Computed values

crystal & theory & remark & density ρ [g/cm3] & Young's modulus [GPa] & mean coordination of the cations & bond length averaged over all bonds [Å] & ΔE$_{form}$ [eV atom⁻¹] \\
\hline
melt-quenched amorphous zinc magnesium tungsten germanium oxide (Zn$_{0.5}$Mg$_{0.22}$W$_{0.2}$Ge$_{0.08}$O$_{1.48}$) & r2SCAN+rVV10 & a learned potential made the glass & 5.394 & 71.9 & 4.55 & 1.945 & -2.07 \\
melt-quenched amorphous tantalum bismuth titanium oxide (Ta$_{0.5}$Bi$_{0.37}$Ti$_{0.13}$O$_{2.065}$) & r2SCAN+rVV10 & a learned potential made the glass & 7.697 & 75.1 & 5.66 & 2.098 & -2.56 \\
amorphous Si$_{0.45}$Al$_{0.35}$B$_{0.2}$O$_x$N$_y$ (N/(N+O) = 0.3) & r2SCAN+rVV10 & a learned potential made the glass & 2.675 & 121 & 3.90 & 1.689 & -2.32 \\
melt-quenched amorphous Si$_{21.8}$Ca$_{12.8}$Al$_{8.1}$O$_{34.3}$N$_{22.9}$ & r2SCAN+rVV10 & a learned potential made the glass & 2.922 & 119 & 4.72 & 2.013 & -2.38 \\